Simulation summary

- 5-layer stack of WSe2 in AbA BcB CaC BcB AbA stacking, stacking listed bottom to top, anions in uppercase: HSE06 on r2SCAN+rVV10 geometries (remark: not checked against measurements) conduction band minimum relative to the vacuum above (at 0.56 of the way from Γ to K) -3.539 eV, share of the conduction band minimum on layer 1 from the bottom 13 %, share of the conduction band minimum on layer 2 from the bottom 25 %, share of the conduction band minimum on layer 3 from the bottom 25 %, share of the conduction band minimum on layer 4 from the bottom 25 %, share of the conduction band minimum on layer 5 from the bottom 13 %
- 5-layer stack of WS2 in AbA BcB CaC AcA CbC stacking, stacking listed bottom to top, anions in uppercase: rev-vdW-DF2 with spin-orbit coupling (remark: not checked against measurements) conduction band minimum relative to the vacuum above (at 0.53 of the way from Γ to K) -4.482 eV, share of the conduction band minimum on layer 1 from the bottom 34 %, share of the conduction band minimum on layer 2 from the bottom 40 %, share of the conduction band minimum on layer 3 from the bottom 21 %, share of the conduction band minimum on layer 4 from the bottom 4 %, share of the conduction band minimum on layer 5 from the bottom 0.00 %
- 5-layer stack of BN in Ab Ca Ab Ba Ab stacking, stacking listed bottom to top, anions in uppercase: r2SCAN+rVV10 (remark: not checked against measurements) conduction band minimum relative to the vacuum above (at M) -1.230 eV, share of the conduction band minimum on layer 1 from the bottom 3 %, share of the conduction band minimum on layer 2 from the bottom 13 %, share of the conduction band minimum on layer 3 from the bottom 34 %, share of the conduction band minimum on layer 4 from the bottom 40 %, share of the conduction band minimum on layer 5 from the bottom 11 %
- 5-layer stack of MoS2 in AbA CaC AcA BaB AbA stacking, stacking listed bottom to top, anions in uppercase: HSE06 on r2SCAN+rVV10 geometries (remark: not checked against measurements) conduction band minimum relative to the vacuum above (at K) -4.219 eV, share of the conduction band minimum on layer 1 from the bottom 0.00 %, share of the conduction band minimum on layer 2 from the bottom 0.00 %, share of the conduction band minimum on layer 3 from the bottom 0.00 %, share of the conduction band minimum on layer 4 from the bottom 100 %, share of the conduction band minimum on layer 5 from the bottom 0.00 %
- 5-layer stack of GaSe in AbbA BccB AbbA BccB AbbA stacking, stacking listed bottom to top, anions in uppercase: r2SCAN+rVV10 (remark: not checked against measurements) conduction band minimum relative to the vacuum above (at Γ) -3.795 eV, share of the conduction band minimum on layer 1 from the bottom 13 %, share of the conduction band minimum on layer 2 from the bottom 23 %, share of the conduction band minimum on layer 3 from the bottom 27 %, share of the conduction band minimum on layer 4 from the bottom 23 %, share of the conduction band minimum on layer 5 from the bottom 13 %
- 5-layer stack of InSe in AbbA CaaC AbbA CaaC AbbA stacking, stacking listed bottom to top, anions in uppercase: rev-vdW-DF2 with spin-orbit coupling (remark: not checked against measurements) conduction band minimum relative to the vacuum above (at Γ) -5.057 eV, share of the conduction band minimum on layer 1 from the bottom 18 %, share of the conduction band minimum on layer 2 from the bottom 21 %, share of the conduction band minimum on layer 3 from the bottom 23 %, share of the conduction band minimum on layer 4 from the bottom 21 %, share of the conduction band minimum on layer 5 from the bottom 18 %
- stack of 5 MoSe2 monolayers arranged AbA, BcB, CaC, AbA, BcB from bottom to top, stacking listed bottom to top, anions in uppercase: r2SCAN+rVV10 (remark: not checked against measurements) conduction band minimum relative to the vacuum above (at 0.56 of the way from Γ to K) -4.245 eV, share of the conduction band minimum on layer 1 from the bottom 25 %, share of the conduction band minimum on layer 2 from the bottom 40 %, share of the conduction band minimum on layer 3 from the bottom 25 %, share of the conduction band minimum on layer 4 from the bottom 9 %, share of the conduction band minimum on layer 5 from the bottom 2 %